r²SCAN+D4 predicts that MgO [Fm-3m] (+3% shear strain between [110] and [001]) has a computed lowest direct band-gap energy E_dir of 5.678 eV. In experiments on unstrained MgO (Fm-3m), the band gap is 7.8 eV (direct).

HSE03 predicts that AlBN2 [R3m] has a computed lowest direct band-gap energy E_dir of 4.852 eV.